Sc on Si's site next to interstitial O in 4H-SiC [P63mc] (in its lowest form at each charge) was studied in DFT-HSE06 (remark: the spin is unsure; not checked against measurements), where its relaxation volume at charge +1, Fermi level at the top of the valence band equals 17.7 Å³, its V$_{rel}$ (q = +1, E$_{F}$ = CBM) equals 18.0 Å³, its ∂E^f/∂ε$_{biax}$, (001) plane, tensile ε > 0, q = +1, E$_{F}$ = VBM equals -689 meV/%, its dE_f/dε for uniaxial stress ∥ [100] (ε > 0 in tension, q = +1, E$_{F}$ = E$_{VBM}$, min. over orientations) equals -322 meV/% and its maximum strain derivative of the defect formation energy over orientations, uniaxial tension along [100], charge state +1, Fermi level at the VBM equals -177 meV/%. A pair made of a N interstitial and a vacancy on the Al sublattice in Al$_{2}$Ti [Cmmm] (Al vacancy at Wyckoff 2b, a < b) was studied in DFT-r2SCAN, where its Ω$_{rel}$ (supercell size: 216 sites) equals -0.6 Å³, its minimum interatomic distance between the defect atom and Al equals 1.96 Å, its N–vacancy-centre distance equals 2.04 Å and its Bader charge on the N point-defect atom equals -2.20 e. Within DFT-r2SCAN, a pair made of F at the O position and Y at the Al position in alpha-alumina (charge-state-specific ground-state geometry) (remark: not checked against measurements) is found to have a relaxation volume at charge +1, Fermi level at the top of the valence band of 14.3 Å³, a V$_{rel}$ (q = +1, E$_{F}$ = CBM) of 22.2 Å³, a ∂E^f/∂ε$_{biax}$, (001) plane, tensile ε > 0, q = +1, E$_{F}$ = VBM of -381 meV/%, a dE_f/dε for uniaxial stress ∥ [100] (ε > 0 in tension, q = +1, E$_{F}$ = E$_{VBM}$, min. over orientations) of -150 meV/% and a maximum strain derivative of the defect formation energy over orientations, uniaxial tension along [100], charge state +1, Fermi level at the VBM of -118 meV/%. Within DFT-HSE06, a pair made of Ca at the Al position and a H interstitial in wurtzite aluminum nitride [P6$_{3}$mc] (charge-state-specific ground-state geometry) (remark: the pair may not be bound; not checked against measurements) is found to have a relaxation volume at charge -2, Fermi level at the top of the valence band of 16.6 Å³, a V$_{rel}$ (q = -2, E$_{F}$ = CBM) of 2.6 Å³, a ∂E^f/∂ε$_{biax}$, (001) plane, tensile ε > 0, q = -2, E$_{F}$ = VBM of -556 meV/%, a dE_f/dε for uniaxial stress ∥ [100] (ε > 0 in tension, q = -2, E$_{F}$ = E$_{VBM}$, min. over orientations) of -208 meV/% and a maximum strain derivative of the defect formation energy over orientations, uniaxial tension along [100], charge state -2, Fermi level at the VBM of -192 meV/%. Within DD-r2SCAN, an Ir interstitial in zinc-blende gallium arsenide [F$\bar{4}$3m] (charge-state-specific ground-state geometry) is found to have a relaxation volume ΔV$_{rel}$ of the 0 charge state of 18.6 Å³, a minimum dE_f/dε over defect orientations for biaxial tensile strain in the (001) plane, charge state 0 of -118 meV/%, a maximum dE_f/dε over defect orientations for biaxial tensile strain in the (001) plane, charge state 0 of -88 meV/%, a lowest slope of formation energy vs. tensile strain among defect orientations, uniaxial stress along [110], charge 0 of -74 meV/% and a strain derivative of the defect formation energy for uniaxial stress along [110] (tensile strain positive), charge state 0, maximum over defect orientations of -22 meV/%. A pair made of In at a substitutional site and a F interstitial in diamond-cubic germanium (charge-state-specific ground-state geometry) was studied in DFT-HSE06 (remark: the pair may not be bound), where its relaxation volume at charge -2, Fermi level at the top of the valence band equals 19.7 Å³, its V$_{rel}$ (q = -2, E$_{F}$ = CBM) equals 3.3 Å³, its ∂E^f/∂ε$_{biax}$, (001) plane, tensile ε > 0, q = -2, E$_{F}$ = VBM equals -116 meV/%, its dE_f/dε for uniaxial stress ∥ [110] (ε > 0 in tension, q = -2, E$_{F}$ = E$_{VBM}$, min. over orientations) equals -62 meV/% and its maximum strain derivative of the defect formation energy over orientations, uniaxial tension along [110], charge state -2, Fermi level at the VBM equals -51 meV/%. A pair made of B at the Si position and a vacancy on the O sublattice in sinoite (disilicon dinitride oxide) (charge-state-specific ground-state geometry) was studied in DFT-HSE06 (remark: not checked against measurements), where its relaxation volume at charge +1, Fermi level at the top of the valence band equals -3.5 Å³, its V$_{rel}$ (q = +1, E$_{F}$ = CBM) equals 5.8 Å³, its ∂E^f/∂ε$_{biax}$, (001) plane, tensile ε > 0, q = +1, E$_{F}$ = VBM equals 17 meV/% and its dE_f/dε (uniaxial stress ∥ [100], tensile ε > 0, q = +1, E$_{F}$ = E$_{VBM}$) equals 16 meV/%. Y on Hf's site next to interstitial H in HfO2 [Pca21] (in its lowest form at each charge) was studied in DD-r2SCAN (remark: not checked against measurements), where its relaxation volume at charge +1, Fermi level at the top of the valence band equals 8.8 Å³ and its V$_{rel}$ (q = +1, E$_{F}$ = CBM) equals 10.6 Å³. A pair made of La at the Hf position and a vacancy on the O sublattice in HZO [Pc] (chemically ordered alloy, most stable configuration at every charge state) was studied in DD-r2SCAN (remark: not checked against measurements), where its relaxation volume at charge -1, Fermi level at the top of the valence band equals 10.4 Å³, its V$_{rel}$ (q = -1, E$_{F}$ = CBM) equals 8.3 Å³, its ∂E^f/∂ε$_{biax}$, (001) plane, tensile ε > 0, q = -1, E$_{F}$ = VBM equals -193 meV/% and its dE_f/dε (uniaxial stress ∥ [100], tensile ε > 0, q = -1, E$_{F}$ = E$_{VBM}$) equals -35 meV/%. Within DD-r2SCAN, a pair made of Sn at a substitutional site and Zn at a substitutional site in silicon-I (charge-state-specific ground-state geometry) is found to have a relaxation volume at charge -1, Fermi level at the top of the valence band of 12.5 Å³, a V$_{rel}$ (q = -1, E$_{F}$ = CBM) of 15.3 Å³, a ∂E^f/∂ε$_{biax}$, (001) plane, tensile ε > 0, q = -1, E$_{F}$ = VBM of -98 meV/%, a dE_f/dε for uniaxial stress ∥ [110] (ε > 0 in tension, q = -1, E$_{F}$ = E$_{VBM}$, min. over orientations) of -77 meV/% and a maximum strain derivative of the defect formation energy over orientations, uniaxial tension along [110], charge state -1, Fermi level at the VBM of -15 meV/%. A Be interstitial in cubic boron nitride (most stable configuration on the diffusion path) was studied in DFT-r2SCAN (remark: not checked against measurements), where its relaxation volume at charge +2, Fermi level at the top of the valence band equals 6.8 Å³ and its V$_{rel}$ (q = +2, E$_{F}$ = CBM) equals 7.8 Å³. A pair made of Cr at the Ta position and a vacancy on the Ta sublattice in theta-tantalum nitride [P$\bar{6}$m2] (most stable configuration on the diffusion path) was studied in RPBE (remark: not checked against measurements), where its trace of the relaxation volume tensor equals -8.0 Å³, its m$_{loc}$ (solute) equals 0.8 μ_B and its ΔM$_{tot}$ (defective minus pristine cell) equals 0.2 μ_B.